Computed values

Q: What does rev-vdW-DF2 give for O-precovered Mo(110) (10.7 O per nm²) with adsorbed CH$_{3}$CHOH (slab area 1.12 × 10⁻¹⁴ cm² per cell) (remark: this method missed its lab check on clean surfaces; the layer has a lower arrangement that the search missed)?
A: The formation energy (against CH4(g), H2O(g) and H2(g)) is 1.11 eV.

Task: estimate the DD-PBE0 result for self-trapped holes (a peroxide at charge +2) in amorphous Ga-Zn oxide (Ga:Zn = 1:1) (averaged over sites at the VBM, E$_{F}$ = E$_{C}$, relative to the pristine film) (remark: a learned potential made the glass; not checked against measurements, and a related check on crystals missed).
Answer: formation energy (charge +2) 5.51 eV

Q: What does optB88-vdW//rev-vdW-DF2 give for cyclo[C(CH2)CCCHCH] adsorbed on Al-terminated D023-ZrAl3(110) (remark: the same calculation in rev-vdW-DF2 missed its lab check)?
A: The formation energy (against CH4(g) and H2(g)) is 6.47 eV.

Q: What does hybrid DFT (HSE06) give for substitutional Ge on an Hf site near the amorphous HfO$_{2}$/amorphous InGaZn$_{4}$O$_{7}$ interface (1.1 Å into the amorphous HfO2 from interface 1, at a site bonded to 5 O, Fermi level at the VBM of amorphous InGaZn4O7, against Ge and hcp Hf) (remark: one site in one model; includes a wider rearrangement of the stack; a hybrid's energy for a metal is a doubtful reference; not checked against measurements)?
A: The formation energy (charge +2) is 2.76 eV and the formation energy (charge 0) is 5.15 eV.

Q: What does DFT (r2SCAN) give for an interstitial N$_{2}$ in amorphous InGaZnO_x (In:Ga:Zn = 2:2:1) (relative to N$_{2}$ gas with E$_{F}$ at the conduction band minimum, for a void-adjacent site whose q = 0 configuration is molecular N$_{2}$ with neither N metal-bound) (remark: a learned potential made the glass; not checked against measurements; without dispersion; one site in one model; includes a lasting rearrangement of the glass)?
A: The formation energy (charge 0) is 0.97 eV.

Q: What does rev-vdW-DF2 give for F-precovered Ru(0001) (11.8 F per nm²) with adsorbed NH$_{2}$NH (slab area 1.02 × 10⁻¹⁴ cm² per cell) (remark: this method missed its lab check on clean surfaces)?
A: The formation energy (against NH3(g) and H2(g)) is -0.08 eV and the change in adsorption energy from the clean surface (positive if weaker) is -0.12 eV.

Task: estimate the HISS result for near-interfacial O_i defect in an a-Al$_{2}$O$_{3}$/a-In$_{3}$GaZn$_{2}$O$_{8}$ stack (0.3 Å into the amorphous Al2O3 from interface 1, bonded to 3 Al at charge 0, bonded to 3 Al + 1 In at charge -2, Fermi level at the VBM of amorphous In3GaZn2O8, against O2 molecules) (remark: one site in one model; the defect moves or rebonds away from this site; not checked against measurements).
Answer: formation energy (charge 0) 0.99 eV

Q: What does RPBE//rev-vdW-DF2 give for atomic H adsorbed on Si-terminated CoSi2(111) precovered with 3.4 (EtCp) per nm² (1.49 nm² cell) (remark: the same calculation in rev-vdW-DF2 missed its lab check on clean surfaces; the layer has a lower arrangement that the search missed)?
A: The formation energy (against H2(g)) is -0.37 eV.

Q: What does r²SCAN+rVV10//rev-vdW-DF2 give for CHOH on the mixed aluminum/ruthenium-terminated RuAl (110) surface (remark: the same calculation in rev-vdW-DF2 missed its lab check; the slab's lower magnetic state isn't used)?
A: The formation energy (against CH4(g), H2O(g) and H2(g)) is 0.97 eV.

Task: estimate the HISS result for interstitial O near the interface of amorphous Al2O3 on amorphous InGaZnO4 (0.5 Å into the amorphous InGaZnO4 from interface 2, bonded to 1 O + 1 Zn at charge +2, bonded to 1 Al + 2 In + 1 Zn at charge -2, Fermi level at the VBM of amorphous InGaZnO4, against O2 molecules) (remark: one site in one model; not converged with the cell's size; its depth differs with its charge; not checked against measurements).
Answer: formation energy (charge -1) 3.46 eV

Q: What does hybrid DFT (HSE06) give for near-interfacial O_i defect in an a-Al$_{2}$O$_{3}$/a-InGa$_{3}$Zn$_{2}$O$_{8}$ stack (0.2 Å from interface 1 in a-InGa$_{3}$Zn$_{2}$O$_{8}$, bonded to 1 O for q = +2 and to 2 Ga + 2 Zn for q = -2, E$_{F}$ at the VBM of a-InGa$_{3}$Zn$_{2}$O$_{8}$, relative to O$_{2}$ molecules) (remark: one site in one model; its depth differs with its charge; not checked against measurements)?
A: The formation energy (charge -1) is 3.13 eV and the formation energy (charge -2) is 4.84 eV.

Q: What does RPBE//rev-vdW-DF2 give for CH$_{3}$CH$_{2}$CH$_{2}$CH(ads) on Rh(100) (remark: the same calculation in rev-vdW-DF2 missed its lab check)?
A: The formation energy (against CH4(g) and H2(g)) is 3.57 eV.